Calculated properties

DFT-r2SCAN predicts that Mn2Pd4Pt3 [C2/m, #12] has a calculated E_g of 0.00 eV.
DFT-r2SCAN gives elpasolite Cs2KInF6 a calculated E_g of 6.58 eV.
DFT-HSE06 gives RbNbF5 [C2/c, #15] a calculated E_g of 2.28 eV.
DFT-HSE06 gives La3MgTi4O12 [P1, #1] a calculated E_g of 1.52 eV.
DFT-HSE06 gives TlBi(CO3)2 [C2/c, #15] a calculated E_g of 5.06 eV.
DFT-HSE06 predicts that RbLiCl2 [Cmcm, #63] has a calculated E_g of 6.61 eV.
DFT-HSE06 gives CrSnSe2 [P1, #1] a calculated E_g of 1.21 eV.
DFT-HSE06 gives Pb3Mn3(TeO6)(PO4)2 [P321] a calculated E_g of 3.48 eV.
DFT-r2SCAN predicts that CdPt(PO4)2 [C2/m, #12] has a calculated E_g of 1.94 eV.
DFT-HSE06 predicts that KBiP4O12 [P21/c] has a calculated E_g of 6.54 eV.
DFT-HSE06 predicts that HgGeS3 [P-1, #2] has a calculated E_g of 2.86 eV.
GW (G0W0@r2SCAN) predicts that SrMoF6 [R-3, #148] has a calculated E_g of 4.16 eV.